RbFe2Te3 in #63 | GGA-PBE | D_calc: 4.96 g/cm3 | formation energy with respect to competing phases: 14 meV/atom | cohesive energy Ec: 3.33 eV per atom
Li3FeF6 in #163 | r2SCAN+U | D_calc: 3.07 g/cm3
ScCrF5 in #15 | r2SCAN+rVV10 | D_calc: 3.23 g/cm3 | formation energy with respect to competing phases: 55 meV/atom | cohesive energy Ec: 5.36 eV per atom
K2V2O5 in Fdd2 | r²SCAN | D_calc: 2.74 g/cm3 | formation energy with respect to competing phases: 126 meV/atom | cohesive energy Ec: 5.20 eV per atom | DOS(EF): 0.12 per eV per atom
Na2Nb3Tc3Te6 in #174 | r2SCAN+rVV10 | D_calc: 6.69 g/cm3 | formation energy with respect to competing phases: -15 meV/atom | cohesive energy Ec: 4.70 eV per atom
Zr6BeSb2 in #189 | r²SCAN | D_calc: 6.91 g/cm3 | formation energy with respect to competing phases: -62 meV/atom | cohesive energy Ec: 5.39 eV per atom | DOS(EF): 0.42 per eV per atom
LiBe5H11 in #20 | r²SCAN | D_calc: 0.75 g/cm3 | formation energy with respect to competing phases: 15 meV/atom
cubic Cs2AgSbCl6 | r2SCAN+rVV10 | D_calc: 3.93 g/cm3 | formation energy with respect to competing phases: -14 meV/atom | cohesive energy Ec: 3.13 eV per atom